First-principles data

r²SCAN+rVV10 with HSE06 band edges predicts that C on As's site in ZnInGeAs3 (space group Cm) (site 2a at 0.51 0 0.23, in the growth that favours it most) has an E_f(q = 0, EF = E_VBM) of 2.42 eV and an E_f(q = -1, EF = E_VBM) of 2.46 eV.